Calculated properties

Compound & Symmetry & observed & Method & Remark & ΔEf [eV/atom] \\
\hline
CsSbS2 & R3m & - & PBEsol+D3(BJ) & - & -0.84 \\
Zn3Ge5 & R-3m & - & r2SCAN meta-GGA & - & 0.33 \\
Ba2AgN & R3m & - & TPSS & doubtful: it includes the strain energy of another functional's geometry & -0.32 \\
ordered Cs0.5Rb1.5S & P-4m2, No. 115 & - & rMS-RPBEl & - & -0.99 \\
CuAl4Si & I41/amd & - & DFT (PBEsol) & - & -0.04 \\
PdAuAgIn2 & P3m1, No. 156 & - & DFT-LDA & - & -0.19 \\
Lu2PbCl2 & R-3m, No. 166 & - & r2SCAN+D3(BJ) & - & -1.55 \\
InAl2GaAsP3 & Pm & - & r2SCAN+D4 & - & -0.54 \\
AuRhSe2 & R-3m & - & PET-OMat-S (machine-learned potential) & - & -0.30 \\
Zr2Ta2C3Si & Imm2, No. 44 & - & PET-MAD-S 1.6 (machine-learned potential) & - & -0.54 \\
CoNiCu2 & I-4m2 & - & DFT (PBEsol) & - & 0.12 \\
Ta3TiC4 & Pmmm, No. 47 & - & r2SCAN meta-GGA & - & -0.86 \\
Tl4InBr3I2 & C2/m, No. 12 & - & r2SCAN+SOC & - & -0.85 \\
CrIrS & Cmcm, No. 63 & - & HSE06+D3(BJ) & - & -0.04 \\
ordered Cd0.75Zn0.25Te & Cm, No. 8 & - & MACE-MPA-0+D3(BJ) (machine-learned potential) & - & -0.35 \\
ZrTaN2 & P-3m1, No. 164 & - & PET-OMAD-S (machine-learned potential) & - & -1.35 \\
SnZn3Se3Te & R3m, No. 160 & - & DFT-LDA & - & -0.42 \\
Rh2PdGa & I4/mmm, No. 139 & - & optB88-vdW & doubtful: it includes the strain energy of another functional's geometry & -0.22 \\
Sr4ZnAu & P4/mmm, No. 123 & - & LAK & doubtful: it includes the strain energy of another functional's geometry & -0.26 \\
ordered HgS0.75Te0.25 & Cm, No. 8 & - & rSCAN & doubtful: it includes the strain energy of another functional's geometry & -0.18 \\
TaMo3 & P2/m & - & HSE06 hybrid DFT & doubtful: it includes the strain energy of another functional's geometry & -0.10 \\
Na3ScCl6 & R-3 & - & r2SCAN meta-GGA & - & -2.24 \\
Ta2Pd3Ag & P4mm, No. 99 & - & LAK & - & -0.09 \\
Sn3Si4C3 & R3m, No. 160 & - & PET-OMat-S (machine-learned potential) & - & 0.57 \\
YIr & P63/mmc & YIr (phase not stated): formation enthalpy = -132 kJ/mol (298 K, high temperature calorimetry) & r2SCAN+D3(BJ) & - & -0.78 \\
W3Ag & Cmmm, No. 65 & - & DFT (PBEsol) & - & 0.32 \\
LiMn2GaO4 & I-42m, No. 121 & - & HSE06 hybrid DFT & not the ground state & -1.96 \\
SrCaSn2O6 & Amm2, No. 38 & - & HSE06 hybrid DFT & - & -2.23 \\
CsTlHfF6 & P312, No. 149 & - & vdW-DF3-opt2 & - & -3.28 \\
Ru2Al & P-3m1, No. 164 & - & DFT (PBEsol) & not the ground state & -0.24 \\
Ga3Al2Bi4Sb & P1, No. 1 & - & DFT (PBEsol) & - & 0.04 \\
TiPt2Se5Te & Cm & - & r2SCAN+SOC & doubtful: it includes the strain energy of another functional's geometry & -0.63 \\